Simulation summary

Ga2Ge2O7 in C2/m by vdW-DF3-opt2 -> calculated largest eigenvalue gap in the neighborhood of the Fermi level 2.357 eV, calculated highest occupied to lowest unoccupied eigenvalue gap 2.357 eV
Cd3ZnTe4 in Pm, neutral Cd vacancy (site 1 of 3), 32-atom cell by PBEsol+D3 (remark: doubtful: the moment doesn't fit the electron count, so bands are partly filled on this k-mesh) -> calculated largest eigenvalue gap in the neighborhood of the Fermi level 0.796 eV, calculated highest occupied to lowest unoccupied eigenvalue gap 0.000 eV
Mg2ZnS2Se in Cmc21, Ga substituting for Zn, 1 in 8 by HSE -> calculated largest eigenvalue gap in the neighborhood of the Fermi level 2.665 eV, calculated highest occupied to lowest unoccupied eigenvalue gap 0.480 eV, total spin magnetic moment of the cell 1 μB, largest local spin magnetic moment μ_spin 0.274 μB
Al6NP4As in Pm, Sb_P (site 4 of 4), 1 of 8 replaced by DD-RSH-CAM -> calculated largest eigenvalue gap in the neighborhood of the Fermi level 0.474 eV, calculated highest occupied to lowest unoccupied eigenvalue gap 0.474 eV
Sr4PbO5 in I4, Sr_Pb^×, 40-atom supercell by HSE -> calculated largest eigenvalue gap in the neighborhood of the Fermi level 3.704 eV, calculated highest occupied to lowest unoccupied eigenvalue gap 3.704 eV
lithium indium tungstate in C2/c, Cl_O (site 4 of 4), 1 of 32 replaced by HSE -> calculated largest eigenvalue gap in the neighborhood of the Fermi level 3.207 eV, calculated highest occupied to lowest unoccupied eigenvalue gap 1.361 eV, total spin magnetic moment of the cell 1 μB, largest local spin magnetic moment μ_spin 0.413 μB
ordered CdS0.5Se0.5 in P-1, P_S (site 1 of 2), 1 of 9 replaced by HSE -> calculated largest eigenvalue gap in the neighborhood of the Fermi level 0.815 eV, calculated highest occupied to lowest unoccupied eigenvalue gap 0.000 eV
ordered Mg0.75Cd0.25Se in P-43m, Cu_Cd, 1 of 8 replaced by revPBE0 -> calculated largest eigenvalue gap in the neighborhood of the Fermi level 1.930 eV, calculated highest occupied to lowest unoccupied eigenvalue gap 1.781 eV, total spin magnetic moment of the cell 1 μB, largest local spin magnetic moment μ_spin 0.532 μB
Ba2Zn2O2SeTe in P3m1, As_Se, 1 of 4 replaced by GGA-PBEsol -> calculated largest eigenvalue gap in the neighborhood of the Fermi level 1.559 eV, calculated highest occupied to lowest unoccupied eigenvalue gap 0.000 eV
MgScInS4 in Imma by HSE -> calculated largest eigenvalue gap in the neighborhood of the Fermi level 1.705 eV, calculated highest occupied to lowest unoccupied eigenvalue gap 1.705 eV
Na5MoNO4 in Cmcm, C_N, 1 of 4 replaced by RS-DDH (remark: doubtful: the run may have ended in a false, metastable or unconverged electronic or spin state) -> calculated largest eigenvalue gap in the neighborhood of the Fermi level 2.534 eV, calculated highest occupied to lowest unoccupied eigenvalue gap 0.000 eV
Ca2Rh3AgO8 in R3m, V_Ca^× (6-fold site), 56-atom supercell by HSE12s (remark: doubtful: the k-mesh, or the interpolation on it, may be too coarse) -> calculated largest eigenvalue gap in the neighborhood of the Fermi level 0.843 eV, calculated highest occupied to lowest unoccupied eigenvalue gap 0.843 eV